According to r2SCAN+U, magnesium vanadium oxide (MgV5O12) [P1, no. 1] has an electron band mass of 4.80 m_e.

According to r²SCAN, Eu3P3N7 [P2/c, no. 13] has an electron band mass of 1.40 m_e.

According to r2SCAN+rVV10, Sr2Ca2Sb2O [I4/mmm, no. 139] has an electron band mass of 0.23 m_e.

According to r2SCAN+U+rVV10, Rb3Mn2Br4Cl3 [Immm, no. 71] has an electron band mass of 0.72 m_e.